Simulation summary

[vdW-DF] Sr2RhPtN (space group #123), phosphorus-for-nitrogen substitution, on 1 of 6 sublattice sites: near-Fermi-level density of states (DOS, window half-width ≈ 0.4 eV) = 0.398 states/eV per atom
[r2SCAN+SOC] Hf2CSe (space group #160), tin-for-hafnium substitution (site 1 of 2), on 1 of 14 sublattice sites: near-Fermi-level density of states (DOS, window half-width ≈ 0.4 eV) = 0.207 states/eV per atom
[vdW-DF-cx] Zr3Zn3N (space group Fd-3m), Al substituting for Zn (12-fold site), 1 in 12: near-Fermi-level density of states (DOS, window half-width ≈ 0.4 eV) = 0.647 states/eV per atom
[optPBE-vdW] Pu4As3P (space group #221), zinc-for-phosphorus substitution, on 1 of 4 sublattice sites: near-Fermi-level density of states (DOS, window half-width ≈ 0.4 eV) = 2.854 states/eV per atom, spin polarization P close to the Fermi level = 96.58 %, net spin magnetisation per cell = 82.89 μB, largest single-site spin moment (m_max) = 5.112 μB
[r²SCAN] TiCu2 (space group Fd-3m), Ta substituting for Ti, 1 in 8: near-Fermi-level density of states (DOS, window half-width ≈ 0.4 eV) = 0.782 states/eV per atom, spin polarization P close to the Fermi level = 16.79 %, largest single-site spin moment (m_max) = 1.425 μB
[WC] NiAl8 (space group I4/mmm), Sn substituting for Al (next to 11 Al and 1 Ni), 1 in 24: near-Fermi-level density of states (DOS, window half-width ≈ 0.4 eV) = 0.396 states/eV per atom
[GGA-PBEsol] Fe3CoNi4 (space group #160), copper-for-nickel substitution (site 3 of 4), Cu doping level: 25%: near-Fermi-level density of states (DOS, window half-width ≈ 0.4 eV) = 1.190 states/eV per atom, spin polarization P close to the Fermi level = -17.27 %, net spin magnetisation per cell = 9.496 μB, largest single-site spin moment (m_max) = 2.491 μB
[optB88-vdW] spinel Mg2VO4, lithium-for-vanadium substitution, Li doping level: 25%: near-Fermi-level density of states (DOS, window half-width ≈ 0.4 eV) = 0.154 states/eV per atom, net spin magnetisation per cell = 0.001 μB, largest single-site spin moment (m_max) = 0.000 μB